Simulation summary

Crystal; Case; Method; Remark; Result
carbon-doped SiGe (F-43m) with a dopant concentration of 2.2×10²⁰ atoms/cm³ (0.926% of the germanium replaced); ordered alloy, periodically repeated neutral dopants, lattice constants fixed at the undoped r2SCAN values, no SOC; r2SCAN meta-GGA; not checked against measurements; host-band free-carrier density normalised to the dopant density 0.00
SnO₂ (P42/mnm) with a substitutional germanium concentration of 1.7×10²¹ cm⁻³ (6.25% of the tin positions); neutral dopants on a regular lattice, r2SCAN cell of the dopant-free crystal, SOC off; LAK on r2SCAN geometries; not checked against measurements; host-band free-carrier density normalised to the dopant density 0.00
4H-SiC (P63mc) with N on 2.78% of the Si sites (1.3×10²¹ cm⁻³); periodic array of neutral dopants, site beside 4 C (quasi-cubic), at the undoped r2SCAN lattice, site symmetry m, no spin-orbit coupling; r2SCAN meta-GGA; "not checked against measurements; another form is close in energy, and other methods may prefer it; one dopant per cell can't show mixed charge states"; host-band free-carrier density normalised to the dopant density 0.00
boron-doped R3m InGaZnO₄ with a dopant concentration of 3.1×10²¹ cm⁻³ (25% of the gallium sites); crystal with Ga and Zn in separate layers, periodic array of neutral dopants, at the undoped r2SCAN lattice, site symmetry 3m, no spin-orbit coupling; HSE06 on r2SCAN geometries; not checked against measurements; "host-band free-carrier density normalised to the dopant density 0.00; computed forbidden energy gap of the dopant-free host 2.996 eV; computed bandgap from the top of the filled bands to the bottom of the empty bands in the doped cell, on the sampled k-mesh 2.527 eV"
Si (Fd-3m) with Ge on 0.781% of the Si sites (3.9×10²⁰ cm⁻³); periodic array of neutral dopants, at the undoped r2SCAN lattice, no spin-orbit coupling; TASK on r2SCAN geometries; not checked against measurements; host-band free-carrier density normalised to the dopant density 0.00
Ge-substituted 3C-SiC (F-43m) at a doping level of 1.8×10²¹ atoms/cm³ (3.7% of C lattice positions); neutral dopants on a regular lattice, r2SCAN cell of the dopant-free crystal, SOC off; r2SCAN meta-GGA; not checked against measurements; host-band free-carrier density normalised to the dopant density 0.00
F-43m InAs with [Bi_As] = 1.1×10²¹ cm⁻³ (6.25% of As sites); ordered doping with neutral centers, lattice parameters constrained to undoped r2SCAN+rVV10 values, excluding spin-orbit coupling; TASK on r2SCAN geometries; not checked against measurements; host-band free-carrier density normalised to the dopant density 0.00
β polymorph of Ga₂O₃ (C2/m) with 6.3×10²⁰ antimony atoms per cm³ in place of 1.67% of its gallium atoms; periodic neutral impurity centers of C_1h symmetry, 6 O in the first coordination shell, pristine r2SCAN lattice vectors, non-SOC calculation; r2SCAN meta-GGA; "not checked against measurements; another form is close in energy, and other methods may prefer it; one dopant per cell can't show mixed charge states"; host-band free-carrier density normalised to the dopant density 0.00
4H-SiC (P63mc) with N on 2.08% of the Si sites (1.0×10²¹ cm⁻³); periodic array of neutral dopants, site beside 4 C (hexagonal), at the undoped r2SCAN lattice, site symmetry 3m, no spin-orbit coupling; r2SCAN meta-GGA; "not checked against measurements; another form is close in energy, and other methods may prefer it; one dopant per cell can't show mixed charge states"; host-band free-carrier density normalised to the dopant density 0.00
SnO₂ (P42/mnm) with a substitutional cerium concentration of 1.1×10²¹ cm⁻³ (4.17% of the tin positions); neutral dopants on a regular lattice, r2SCAN cell of the dopant-free crystal, SOC off; TASK on r2SCAN geometries; not checked against measurements; host-band free-carrier density normalised to the dopant density 0.00
tin-doped Si₃Ge (P-4m2) containing 2.5×10²⁰ cm⁻³ of substitutional Sn_Si (0.694% of that sublattice); ordered alloy, periodic array of neutral dopants, site beside 2 Si and 2 Ge, at the undoped r2SCAN lattice, site symmetry mm2, no spin-orbit coupling; TASK on r2SCAN geometries; "not checked against measurements; another form is close in energy, and other methods may prefer it"; host-band free-carrier density normalised to the dopant density 0.00
InGaZnO4 (R3m) with Y on 25% of the Ga sites (3.1×10²¹ cm⁻³); crystal with Ga and Zn in separate layers, periodic array of neutral dopants, at the undoped r2SCAN lattice, no spin-orbit coupling; HSE06 on r2SCAN geometries; not checked against measurements; "host-band free-carrier density normalised to the dopant density 0.00; computed forbidden energy gap of the dopant-free host 2.996 eV; computed bandgap from the top of the filled bands to the bottom of the empty bands in the doped cell, on the sampled k-mesh 3.160 eV"
Ge-substituted 3C-SiC (F-43m) at a doping level of 1.8×10²¹ atoms/cm³ (3.7% of Si lattice positions); neutral dopants on a regular lattice, r2SCAN cell of the dopant-free crystal, SOC off; TASK on r2SCAN geometries; not checked against measurements; host-band free-carrier density normalised to the dopant density 0.00
carbon-doped SiGe (F-43m) with a dopant concentration of 8.7×10²⁰ atoms/cm³ (3.7% of the germanium replaced); ordered alloy, periodically repeated neutral dopants, lattice constants fixed at the undoped r2SCAN values, no SOC; LAK on r2SCAN geometries; not checked against measurements; host-band free-carrier density normalised to the dopant density 0.00
nitrogen-doped SiGe (F-43m) with a dopant concentration of 8.7×10²⁰ atoms/cm³ (3.7% of the germanium replaced); ordered alloy host, periodically repeated neutral impurities of 3m point symmetry, r2SCAN lattice of the dopant-free host, spin-orbit coupling not included; r2SCAN meta-GGA; "not checked against measurements; another form is close in energy, and other methods may prefer it; one dopant per cell can't show mixed charge states"; host-band free-carrier density normalised to the dopant density 0.00
carbon-doped SiGe (F-43m) with a dopant concentration of 7.3×10²⁰ atoms/cm³ (3.12% of the silicon replaced); ordered alloy, periodically repeated neutral dopants, lattice constants fixed at the undoped r2SCAN values, no SOC; HSE06 on r2SCAN geometries; not checked against measurements; "host-band free-carrier density normalised to the dopant density 0.00; computed forbidden energy gap of the dopant-free host 1.091 eV"